Calculated properties

| compound | space group | case | method | remark | workfunction [eV] |
|---|---|---|---|---|---|
| (100)-oriented InSnBi surface | I4mm | 5.4 Å thick film | DFT (PBEsol) | - | 3.84 |
| (100)-oriented Fe$_3$Ir$_8$ surface | C2/m | 8.1 Å thick film | HSE06 hybrid DFT | doubtful | 4.94 |
| Au3InSb2 | I4/mmm | (100) surface, 4.0 Å film | BEEF-vdW | doubtful | 4.89 |
| MgZr4Cu | P4/mmm | (110) surface, 8.8 Å film | r2SCAN meta-GGA | - | 3.53 |
| NbMo2 | I4/mmm | (110) surface, 13.4 Å film | HSE06 hybrid DFT | - | 4.48 |
| YTaAl | P4/nmm | (100) surface, 8.1 Å film | optB86b-vdW | - | 3.67 |
| (100)-oriented SrPdAgSi$_2$ surface | I$\bar{4}$m2 | 4.3 Å thick film | r2SCAN+rVV10 | - | 3.37 |
| (010)-oriented NiAgSe$_3$ surface | C2/m | 5.8 Å thick film | BEEF-vdW | - | 5.54 |
| (001)-oriented Ti$_5$VRh$_6$ surface | Immm | 12.1 Å thick film | vdW-DF3-opt1 | - | 4.49 |
| (11$\bar{2}$0)-oriented Hf$_2$GaN surface | R$\bar{3}$m | 4.8 Å thick film | r2SCAN meta-GGA | - | 3.46 |
| Zr$_2$MnRh | - | (110) slab, around 11 Å in thickness | HSE06 hybrid DFT | doubtful | 3.98 |
| Fe2C | - | (010) film, about 10 Å thick, with Mn for the outermost Fe | r2SCAN meta-GGA | doubtful | 4.22 |
| TaTe$_5$ | Cmcm | nanosheet, 1L nanosheet | HSE06+D3(BJ) | - | 4.08 |
| (100)-oriented YAsO surface | Imm2 | 5.9 Å thick film | r2SCAN meta-GGA | doubtful: the cell's symmetry or starting geometry may have kept it from a lower structure | 3.85 |
| VSn$_2$Se$_6$ | R$\bar{3}$ | nanosheet, 2-layer-thick film | rVV10 | not the ground state; doubtful | 5.85 |
| (110)-oriented RhPt$_5$ surface | P4/mmm | 3.9 Å thick film | HSE06 hybrid DFT | - | 5.78 |
| TiW4 | I4/m | (101) surface, 8.6 Å film | DFT (PBEsol) | - | 4.07 |
| Au3Ag2Sn2 | C2/m | (001) surface, 12.7 Å film | DFT (PBEsol) | - | 4.72 |
| (10$\bar{1}$0)-oriented Sc$_3$IrGa$_5$ surface | P$\bar{6}$2m | 11.4 Å thick film | HSE06 hybrid DFT | - | 3.60 |
| (010)-oriented MoRuAl$_4$ surface | Cmmm | 16.9 Å thick film | vdW-DF-cx | - | 3.66 |
| (11$\bar{2}$0)-oriented Ta$_2$CN surface | P$\bar{6}$m2 | 6.0 Å thick film | DFT-LDA | - | 4.24 |
| (110)-oriented MnIr$_4$ surface | I4/m | 4.2 Å thick film | r2SCAN meta-GGA | not the ground state | 5.00 |
| (11$\bar{2}$0)-oriented Nb$_4$AlSiC$_2$ surface | P$\bar{6}$m2 | 7.8 Å thick film | r2SCAN meta-GGA | - | 3.79 |
| (100)-oriented Sc$_4$CNO$_2$ surface | I4/mmm | 4.5 Å thick film | vdW-DF-C09 | - | 1.79 |
| (100)-oriented Ca$_3$Mg$_2$Al$_7$ surface | C2/m | 13.8 Å thick film | r2SCAN meta-GGA | - | 3.41 |
| RuRhZnSn | F-43m | (110) surface, 6.5 Å film | SOGGA | - | 4.66 |
| Hf3TiIn | Cmcm | (001) surface, 8.7 Å film | r2SCAN meta-GGA | - | 3.99 |
| VIr$_8$ | - | (110) slab, ~11 Å thick ({100} of the parent cubic lattice) | DFT (PBEsol) | - | 5.41 |
| (001)-oriented Ru$_4$Ni$_3$ surface | C2/m | 22.8 Å thick film | DFT-LDA | - | 4.72 |
| (110)-oriented HfPdZn$_2$ surface | F$\bar{4}$3m | 4.4 Å thick film | r2SCAN meta-GGA | - | 4.29 |
| (010)-oriented Y$_6$P$_5$As surface | C2/m | 17.9 Å thick film | HSE06 hybrid DFT | - | 3.89 |
| CrCo$_5$ | - | (100) slab, ~7 Å thick ({110} of the parent cubic lattice) | r2SCAN meta-GGA | doubtful | 4.60 |